Computed values

Task: estimate the ωB97X-D3(BJ) result for gaseous Pd(acac)⁺ (singlet, cation of: (acetylacetonato)palladium).
Answer: vibrational zero-point energy 3.093 eV

Q: What does LAK + Boltzmann transport with a constant relaxation time give for Ta5Ni4P4 (I4/m) (r2SCAN structure) (remark: the same calculation in r2SCAN missed its lab check on Hall coefficients for a constant mean free path)?
A: The initial slope dρ_H/dB of the ordinary Hall resistivity for B ∥ a at 295 K (negative if electron-like) is 2.18 ×10⁻¹⁰ m³/C, the weak-field ordinary Hall constant at 295 K for a c-axis field (positive if hole-like) is 0.570 ×10⁻¹⁰ m³/C and the ordinary RH at 295 K (low-field limit, directional average, negative if electron-like) is 1.65 ×10⁻¹⁰ m³/C.

Task: estimate the transition-state theory with Eckart tunneling on ωB97M-V//ωB97X-D3(BJ) result for the gas-phase silylation SiH2Cl2 + SiH2Cl2 → SiHCl2SiHCl2 + H2 (remark: not checked against measurements).
Answer: base-10 logarithm of the limiting high-pressure rate constant k∞ in cm³ molecule⁻¹ s⁻¹ at 100 °C -53.1, base-10 logarithm of the limiting high-pressure rate constant k∞ in cm³ molecule⁻¹ s⁻¹ at 200 °C -45.0, base-10 logarithm of the limiting high-pressure rate constant k∞ in cm³ molecule⁻¹ s⁻¹ at 300 °C -39.7 and base-10 logarithm of the limiting high-pressure rate constant k∞ in cm³ molecule⁻¹ s⁻¹ at 400 °C -35.8

Q: What does RPBE//r²SCAN+rVV10 give for S-covered Ir(111) at a coverage of 5.2 S atoms/nm², starting from the clean surface (0.76 nm² cell) (remark: r2SCAN+rVV10 missed its lab check on level shifts)?
A: The work function Φ is 4.87 eV and the work function change relative to the unmodified surface is -0.49 eV.

Q: What does PBE0-D3(BJ)/SMD//B3LYP-D4 with no outer waters give for the aqueous conversion of [Hf(H3SiO4)(OH)3(H2O)2] (distorted octahedral, singlet, ligand bound by 1 O, protonated at O ×3) to [Hf(H3SiO4)(OH)3(H2O)] (trigonal bipyramidal, singlet, ligand bound by 1 O, protonated at O ×3) (balanced by liquid water; ligand, in any protonation state: silicate) (remark: not checked against measurements)?
A: The change in standard Gibbs free energy at 25 °C is 4.9 kJ mol⁻¹.

Q: What does HSE06 ΔSCF give for an O atom (bonded to 1 Al at 1.75 Å, 1 Zn at 1.93 Å and 1 In at 2.05 Å; 0.2 Å into the amorphous InGaZnO4 from the interface) in a stack of amorphous Al₂O₃/amorphous InGaZnO₄ heterostructure (remark: atoms' shifts narrowly missed their lab check; one small model of the interface)?
A: The O 1s binding energy shift relative to the average inside the amorphous InGaZnO₄ is 0.76 eV.

Q: What does r²SCAN ΔSCF on r²SCAN+rVV10 geometries give for an N atom (in Cl4H5HfN3Ta; bonded to 2 H and Hf; accepting an H bond from N) of the adsorbed product of the step Hf-N-H* + TaCl5 → Hf-N-TaCl4* + HCl (earlier: HfCl4 binds at N-H and loses Cl as HCl, then NH3 replaces the grafted group's Cl with NH2, releasing HCl (three times)) on β-Si₃N₄(0001) surface with 6.0 NH₂ and 6.0 NH groups per nm² (coverage 0.67 per nm²) (remark: not checked against measurements; the product may have lower forms)?
A: The N 1s binding energy shift relative to N bonded to 3 H in gas-phase NH₃ is -4.54 eV, the N 1s initial-state shift vs. N bound to 3 H in NH₃(g) is -1.72 eV and the final-state relaxation contribution to the N 1s chemical shift from nitrogen bonded to 3 hydrogen atoms in the free NH₃ molecule is -2.82 eV.

Task: estimate the non-spin-polarized r²SCAN+rVV10//rev-vdW-DF2 in VASP result for the reaction TaI* → Ta* + I* on TaSi2(10-12) (remark: the same calculation in rev-vdW-DF2 missed its lab check; these minima needn't be the lowest).
Answer: ΔE‡_fwd relative to the local minimum adjoining the TS on the reactant side 0.944 eV and reverse barrier height measured from the first local minimum past the saddle point 0.066 eV